{"compound": "GaN (10-10) surface, bare before adsorption, with 6.1 × 10¹⁴ Cl atoms/cm² adsorbed", "system": "surface unit cell of 0.99 nm²", "method": "r2SCAN+rVV10", "remark": "a rebuilt layer, which a real surface needn't reach; from a provisional projection", "mean ICOHP of the intact back bonds to N before the modification (surface Ga bonded to 1 Cl of the added atoms) [eV]": -6.31, "mean ICOHP of the intact back bonds to N after the modification (surface Ga bonded to 1 Cl of the added atoms) [eV]": -5.88}